DFT results

Compound, Case, Functional, Remark, log10(R_Cu(111)/R_ZrO2) for uptake at 150 °C, log10(R_Cu(111)/R_ZrO2) for uptake at 250 °C, log10(R_Cu(111)/R_ZrO2) for uptake at 350 °C
"bare Cu(111) versus hydroxylated monoclinic ZrO2(-111), with 4.5 bridging OH per nm²", "initial uptake of HfCl4 after the inhibitor acetylacetone (enol) (100 Pa; a layer with a one-molecule gap in each cell wherever it stays), precursor at 10 Pa", transition-state theory on r2SCAN+rVV10 (no better than guessing on published processes), "this method missed its lab check on sticking probabilities; first steps on ideal surfaces, not a film's selectivity; this approach missed its lab check on selectivity; uptake on Cu(111) may be too high; uptake on ZrO2 may be too high", 0.0, 0.0, 0.0